[PBE+D3] monoclinic Si2GeO6 [C2] (remark: doubtful: it includes the strain energy of another functional's geometry): mixing energy relative to SiO2 and GeO2 in the P3221 structure = 10.75 meV per atom